Calculated properties

At the HSE06 on r2SCAN geometries level, an O atom (neighbours Zn at 1.89 Å (which has 3 O), Zn at 1.95 Å (4 O), Zn at 1.99 Å (4 O), Zn at 2.19 Å (4 O); 2.89 Å from the defect) at an O vacancy holding one H (charge 0; as H on metal; the missing O was bonded to 4 Zn; nearest metals Zn at 1.5 Å, Zn at 2.3 Å, Zn at 2.9 Å, Zn at 3.1 Å and Zn at 3.2 Å) in amorphous indium gallium zinc oxide with an atomic ratio of In:Ga:Zn = 1:1:4 (remark: not checked against measurements; a learned potential made the glass; it may ionize in a larger cell; this form is never the stable one in HSE06) shows an isotropic hyperfine interaction constant of the ¹⁷O nucleus of -49.1 MHz, a ¹⁷O hyperfine principal value (smallest in magnitude) of -41.0 MHz, a ¹⁷O hyperfine coupling Ayy (intermediate-magnitude principal value) of -41.7 MHz and a largest-magnitude principal component of the oxygen-17 hyperfine interaction of -64.6 MHz. At the r2SCAN+rVV10 level, HfCl4 adsorbed on a full inhibitor layer of acetylacetone (enol) (bound by Hacac → C5H7O2* + ½ H2; 2.4 per nm²), less one molecule per cell, on clean Pt(111) (1.67 nm² cell) (remark: not checked against measurements) shows a molecular adsorption energy, E(surface + molecule) − E(surface) − E(molecule) of -2.15 eV. According to RPBE on rescaled r2SCAN geometries, a substrate-free layer, 0.84 nm thick, parallel to the (0001) plane of VSi₂ (#180) (4 atomic layers) (remark: not checked against measurements) has an energy ΔE above the bulk crystalline phase (T = 0 K) of 0.365 eV/atom and an excess energy per unit nominal surface area at 0 K of 1.93 J m⁻². At the rev-vdW-DF2 level, one indium atom replacing a host atom 4.0 Å beneath the (111) face of ferromagnetic nickel shows an In z-coordinate relative to the top atoms of the clean slab (positive towards vacuum) of -3.95 Å, an In off-centering distance of 0.06 Å, a shortest In–Ni distance of 2.52 Å, a Bader charge on In of 0.50 e, a change in the slab's magnetic moment of -2.3 μB and a max. host atom displacement of 0.16 Å. At the HSE06 hybrid DFT level, a carbon-on-silicon substitution in alpha-quartz SiO₂ (#154) (net spin 1 μB at charge -1 and 0 μB at charge -2) (remark: it has rearranged away from the named sites; one charge is never the lowest (negative U); the same atoms are lower as another defect; a lower electronic state was found; such values missed their lab check) shows an E_rel (q = -1, from the q = -2 geometry) of 2.10 eV, a Huang–Rhys S of the final charge state -1 after a vertical transition at the geometry of charge state -2 of 61, an effective phonon energy ħΩ in charge state -1, along the -1/-2 configuration coordinate of 30 meV, an E_rel (q = -2, from the q = -1 geometry) of 1.92 eV, a Huang–Rhys S of the final charge state -2 after a vertical transition at the geometry of charge state -1 of 47 and an effective phonon energy ħΩ in charge state -2, along the -1/-2 configuration coordinate of 36 meV. According to LAK, O_i defect in a TiN(001)/a-ZrO₂/TiN(001) capacitor stack with an added O areal density of 5.2 nm⁻² (9.1 Å from the electrode's outer plane at interface 2, in the amorphous ZrO2, 8.6×10¹³ per cm²) (remark: one site in one model; the defect moves or rebonds away from this site) has an equilibrium defect charge state at the electrode's Fermi level of -2 e, a defect-induced gain in Bader electrons of the electrode of -0.68 and an oxygen Bader charge of -1.29 e. At the optB86b-vdW level, a 5-layer stack of MoS2 in AbA BcB CbC BaB AbA stacking (sites lettered from the bottom, anions in capitals) (remark: not checked against measurements) shows a vertical distance between the adjacent surface atomic planes of layers 1 and 2, counted from the bottom of 3.038 Å, a vertical distance between the adjacent surface atomic planes of layers 2 and 3, counted from the bottom of 3.059 Å, a vertical distance between the adjacent surface atomic planes of layers 3 and 4, counted from the bottom of 3.038 Å and a vertical distance between the adjacent surface atomic planes of layers 4 and 5, counted from the bottom of 3.059 Å. At the harmonic transition-state theory on rev-vdW-DF2 level, the reaction RuO(tmm)* → Ru(tmm)* + O* on Ru(0001) (tmm: trimethylenemethane) (remark: this method missed its lab check on barriers; the saddle has no imaginary mode on a rigid slab) shows a log10(kf/s⁻¹) at 200 °C of 7.3, a log10(kf/s⁻¹) at 300 °C of 8.2, a log10(kf/s⁻¹) at 400 °C of 8.9 and a log10 kb (s⁻¹ per site, unit coverages) at 300 °C of 6.8. At the r2SCAN+rVV10 level, the reaction SiMe3* → SiMe2* + Me* (further dissociation; following SiMe3(NMe2) → SiMe3* + NMe2*; the grafted Si is bonded to three Co of the surface) on clean Co(0001) (0.84 nm² cell) shows a d(Si–C) at the TS (bond cleaved) of 2.26 Å and a lower bound on the imaginary mode frequency at the first-order saddle point of 209 cm⁻¹. At the LAK on r2SCAN geometries level, an O atom (bonded to 2 Ga and 1 Zn; 3.26 Å from the defect) at interstitial H (charge +1; as a hydroxyl; nearest metals In at 2.6 Å, In at 2.6 Å, In at 2.8 Å, Ga at 3.3 Å and In at 3.3 Å) in am-InGaZnO₄ (remark: such values missed their lab check; a learned potential made the glass) shows a ¹⁷O quadrupolar coupling constant C_Q of 5.58 MHz. At the r2SCAN meta-GGA level, hydrogen at an interstitial site in zinc-blende GaAs (charge -1, C3v symmetry, local vibrational mode: the 2nd highest of 2, a bend or wag of H across its bond to Ga, 2-fold degenerate) shows a harmonic vibrational frequency of 757 cm⁻¹, a harmonic wavenumber for a supercell of 64 lattice sites with single-k-point sampling of 757 cm⁻¹ and a harmonic LVM frequency ω after D-for-H substitution at the defect of 539 cm⁻¹. According to r2SCAN-D4//ωB97X-D3(BJ), gaseous AlI (name: aluminium monoiodide) (remark: this method's mean absolute error is over its lab check's limit) has a vertical IE of 8.53 eV. At the r2SCAN meta-GGA level, an O atom (bonded to 1 In and 2 Ga at 1.88 to 2.27 Å) in amorphous InGaO_x (In/Ga = 1/1) (defect-free, quenched sample 3) (remark: such values missed their lab check; a learned potential made the glass) shows a ¹⁷O quadrupolar coupling constant C_Q of 4.76 MHz and an electric field gradient asymmetry parameter of 0.82. According to ωB97M-V/SMD//B3LYP-D4 with 12 explicit outer waters and a learned potential's vibrations, the aqueous conversion of [CaCl(H2O)6]⁺ (pentagonal bipyramidal, singlet) to [CaCl(H2O)7]⁺ (square antiprismatic, singlet) (balanced by liquid water) (remark: not checked against measurements; unsure by about 10 kJ/mol) has a Gibbs energy change under standard-state conditions at 25 °C of 0.0 kJ/mol. At the scalar-relativistic r2SCAN level, a pair of neutral As and Pb atoms in vacuum (lowest electronic state found, spin-unrestricted) shows an expectation value of the total spin-squared operator S² at r = 0.35 Å of 0.76, an expectation value of the total spin-squared operator S² at r = 0.4 Å of 1.76, an expectation value of the total spin-squared operator S² at r = 0.45 Å of 3.76, an expectation value of the total spin-squared operator S² at r = 0.5 Å of 3.76, an expectation value of the total spin-squared operator S² at r = 0.6 Å of 3.76 and an expectation value of the total spin-squared operator S² at r = 0.7 Å of 0.77. At the ωB97M-V/SMD//B3LYP-D4 level, acidic Si–C hydrolysis (cluster: SiF₃-CH₃, model for: low-k SiCOH, etchant: aq. H₃O⁺) (1 further explicit water, etchant at 1 mol/L, associative path) (remark: this method missed its lab check; the change with temperature is unreliable; with so few waters the separated reactants lie too high, so the etchant seems too reactive) shows a maximum Gibbs energy rise from the reactants or any minimum to a later transition state at 80 °C of 211.4 kJ/mol, a per-bond log10 TST rate (rate in s⁻¹) for 1 M etchant at T = 80 °C of -18.4, a maximum Gibbs energy rise from the reactants or any minimum to a later transition state at 160 °C of 223.9 kJ/mol and a per-bond log10 TST rate (rate in s⁻¹) for 1 M etchant at T = 160 °C of -14.0. At the scalar-relativistic Hartree-Fock level, a pair of neutral Cl and Pb atoms in vacuum (lowest electronic state found, head-on collision, by centre-of-mass energy) (remark: not checked against measurements) shows an internuclear separation at closest approach for E = 300 eV of 0.870 Å, an internuclear separation at closest approach for E = 1000 eV of 0.626 Å and an internuclear separation at closest approach for E = 3000 eV of 0.436 Å. According to r2SCAN meta-GGA, an In atom (bonded to 5 O; 3.91 Å from the defect) at an O vacancy (charge +2; the missing O was bonded to 3 In; nearest metals In at 2.4 Å, In at 2.6 Å, In at 2.8 Å, In at 3.8 Å and In at 3.9 Å) in am-In₂O₃ (remark: not checked against measurements; a learned potential made the glass; without the cell's charged background, about 0.2 eV higher per unit of positive charge; with the core hole its sign may differ) has an initial-state chemical shift of the In 1s binding energy from its mean in the defect-free film of 0.17 eV and an In 1s binding energy shift in the initial-state approximation, relative to the same atom without the defect of 0.07 eV. At the ωB97M-V/SMD//B3LYP-D4 with 12 explicit outer waters level, the aqueous species MoCl(OH)₃(H₂O)₂⁻ (octahedral, quartet) shows an intrinsic atomic orbital charge summed over the explicit outer waters of -0.39 e. According to PBE0-D3(BJ)//ωB97X-D3(BJ), gaseous Ir(EtCp)(CO) (name: carbonyl(ethylcyclopentadienyl)iridium) (remark: not checked against measurements) has a negative-ion vertical detachment energy of 1.72 eV. At the RPBE//rev-vdW-DF2 level, the reaction Ti(CH3NCH2)(N(CH3)2)2(Cp)* → Ti(N(CH3)2)2(Cp)* + CH3NCH2* on Si-terminated C49-TiSi2(021) (axes a < c < b) (remark: this method puts whole depositions too far uphill) shows a reaction energy at infinite separation of the adsorbed species of -0.28 eV. According to scalar-relativistic CCSD(T), a pair of neutral Mn and Ni atoms in vacuum (lowest electronic state found, relative to the separate atoms) (remark: not checked against measurements) has an energy relative to the separated atoms at R = 0.7 Å of 321.2 eV, an energy relative to the separated atoms at R = 0.8 Å of 187.1 eV, an energy relative to the separated atoms at R = 0.9 Å of 111.2 eV, an energy relative to the separated atoms at R = 1 Å of 66.26 eV, an energy relative to the separated atoms at R = 1.1 Å of 39.73 eV and an energy relative to the separated atoms at R = 1.2 Å of 24.57 eV. At the HSE06 on r2SCAN geometries level, an O atom (bonded to 2 In and 2 Zn; 2.72 Å from the defect) at an O vacancy holding one H (charge -1; as H on metal; the missing O was bonded to 4 In; nearest metals In at 1.9 Å, In at 2.0 Å, In at 2.3 Å, In at 2.3 Å and Ga at 3.5 Å) in amorphous indium gallium zinc oxide with an atomic ratio of In:Ga:Zn = 3:1:2 (remark: such values missed their lab check; a learned potential made the glass; metals trap two of the electrons, and in HSE06 such forms are almost never as stable as charge +1) shows a ¹⁷O quadrupolar coupling constant C_Q of -3.11 MHz. According to r2SCAN+rVV10//rev-vdW-DF2, CH₃CCC(CH₃)O* dissociation to CH₃CCCCH₃* + O* at the (110) surface of molybdenum (remark: not checked against measurements) has a reaction energy at infinite separation of the adsorbed species of -1.50 eV. At the r2SCAN-D4//ωB97X-D3(BJ) level, the EI fragmentation TaF₃(OH) + e⁻ → [OH]⁺ + TaF₃ + 2e⁻ (gas phase) (remark: not checked against measurements) shows a thermodynamic threshold energy at 0 K of 17.92 eV. At the HSE06 on r2SCAN+rVV10 geometries level, polar Pca2₁ HfO₂ containing Ba on 3.12% of cation sites together with compensating O-site vacancies on 1.56% of O sites (clamped to the polar phase's (111) plane at -3% biaxial strain, in its own lowest orientation, one quasi-random Hf31BaO63 cell) (remark: not checked against measurements) shows a ΔE relative to the polar Pca2_1 film of 0.0 meV per formula unit. At the r2SCAN meta-GGA level, the γ-line for a rigid shift of 1/3[11̄00] on the (0001) plane of Os (#194) (under 3% tensile strain along the plane's normal, counting the work against that constant stress) shows a modulus of the Burgers vector for this slip of 1.581 Å. According to RPBE on r2SCAN geometries, Ni migration by the vacancy mechanism in Ti2N (P42/mnm) (on Ti's site, paired with a vacancy of Ti) (remark: not checked against measurements; activation energies built on it missed their lab check) has a 3D migration barrier of 2.20 eV and an energy of the highest solute–vacancy exchange transition state above the lowest-energy solute–vacancy pair of 1.21 eV. According to RPBE, a nickel-on-silicon substitution in ZrSi₂ (#63) (the 4c Si site whose nearest neighbor is Si at 2.39 Å) (remark: not checked against measurements) has a relative formation energy of Ni (most stable site = 0) under extreme Zr-rich conditions, at which a native defect forms at no energy cost of 0.00 eV, a relative formation energy of Ni (most stable site = 0) under extreme Si-rich conditions, at which a native defect forms at no energy cost of 1.18 eV and a relative formation energy of Ni (most stable site = 0) at chemical potentials midway between the two limits of 0.00 eV. At the HSE06 hybrid DFT level, an O vacancy near the interface of La-doped HfO2/SiO2 on Si(001) (0.2 Å into the amorphous HfO2 from interface 2, the first interface of SiO2 with HfO2) (remark: one site in one model; one charge is only metastable; includes a wider rearrangement of the stack; a lower structure may be missing; this method missed its lab check) shows an ε(+2/+1) − E_VBM, Si of 2.37 eV and an ε(+2/0) − E_VBM, Si of 1.54 eV. According to HSE06 hybrid DFT, Ca4Rh3H12 (Im-3m) (r2SCAN structure) has a ρ₀λ product (constant mean free path approximation) of 20.9 ×10⁻¹⁶ Ω m². According to r2SCAN+rVV10 on rescaled rev-vdW-DF2 geometries, one In atom filling a monovacancy 4.6 Å beneath the W(100) surface (remark: the same calculation in rev-vdW-DF2 missed its lab check on pure metals) has a ΔE_sub (In from InH₃(g) − 3/2 H₂(g), W to W(s)) of 0.14 eV.